First-principles data

According to AM05, Te substituting for Bi in Rb2KAu3Bi2 (R-3m) (1 in 8) (remark: doubtful: it includes the strain energy of another functional's geometry) has a substitution energy E_sub of -0.55 eV.

At the MACE-MPA-0 (machine-learned potential) level, monoclinic IrPtNi2Si4 (Pm, no. 6) shows an isotropic shear modulus μ (Hill approximation) of 75.52 GPa, an isotropic Young's modulus in the Voigt–Reuss–Hill (VRH) scheme of 197.3 GPa and a Poisson's ratio from the Hill-averaged bulk and shear moduli of 0.306.

According to r2SCAN meta-GGA, neutral N in an interstitial position in tetragonal Ti3Mo2Al (P4/mmm, no. 123) (24-atom simulation cell, with respect to the elemental phases) has a formation energy E_f of -2.13 eV.

According to DFT (PBEsol), the (10-11) facet of rhombohedral Ti2Cr2C3 (R-3m, no. 166) (10.1 Å thick) has an average nearest-neighbor distance of 1.945 angstrom, a slab thickness d between the centres of the outermost atoms of 8.674 angstrom and a shortest nearest-neighbor distance of 1.814 angstrom.

At the HSE06 hybrid DFT level, the (110) surface of Pd8Cu (I4/mmm) (17.3 Å film) shows a calculated bandgap of 0.00 eV.

At the HSE06 hybrid DFT level, triclinic InGaBAs3 (P1, no. 1) shows a calculated maximum bandgap in the neighbourhood of the Fermi energy of 0.614 eV and a calculated ε(lowest unoccupied) − ε(highest occupied) of 0.614 eV.

At the r2SCAN meta-GGA level, trigonal GaSiO3 (P-31m, no. 162) shows a volume per atom of 11.5 A^3/atom.

At the r2SCAN meta-GGA level, cubic TiFeCuAl (F-43m, no. 216) shows a unit cell dimension a of 5.880 angstrom.

At the optPBE-vdW level, neutral Cu on the Ag site in orthorhombic AuAgCu2 (Pmmm, no. 47) (supercell of 32 atoms) shows an electronic density of states near the Fermi level (within about 0.4 eV) of 0.275 states/eV per atom.

At the SG4 level, the (100) facet of orthorhombic BaCaCdAsBi (Cmc2_1, no. 36) (9.1 Å thick) shows an electron affinity (EA) of 2.96 eV.

At the BEEF-vdW level, orthorhombic TaPd2 (Immm, no. 71) shows an electronic density of states near the Fermi level (within about 0.4 eV) of 0.592 states/eV per atom.

According to r2SCAN+D3(BJ)+SOC, substitutional Se on the P site in monoclinic Ga3AlP2Sb2 (C2, no. 5) (site fraction 1/8) (remark: doubtful: it includes the strain energy of another functional's geometry) has a substitution energy E_sub of 0.70 eV.